Calculated properties

zinc selenate (1 0 0) surface in #82 by DFT-r2SCAN -> ionisation energy 8.91 eV
Li8Ti12B32Br in #166 by DFT-r2SCAN -> bulk modulus 97 GPa
ThPaSe4 (0 0 1) surface in #10 by r2SCAN+D4 -> E_surf 0.10 J/m²
RuZn3 in #221 by DFT-r2SCAN -> ΔE_f -0.17 eV atom⁻¹
TlIn7Ga16N24 (1 0 -1) surface in #6 by DFT-r2SCAN -> E_surf 1.65 J/m²
LiCuCdGeS4 in Pc by DFT-r2SCAN -> mass per unit volume 3.85 g/cm³, energy relative to competing phases 2 meV/atom, cohesive energy 3.54 eV atom⁻¹
Mg2Ni3Pt in #194, neutral Mg vacancy defect (VMg) by DFT-r2SCAN -> change in total supercell magnetisation on introducing a vacancy 1.34 Bohr magnetons
BiSc4IrSb4I30 in #1 by r2SCAN+rVV10 -> mass per unit volume 5.08 g/cm³, energy relative to competing phases 10 meV/atom, cohesive energy 2.80 eV atom⁻¹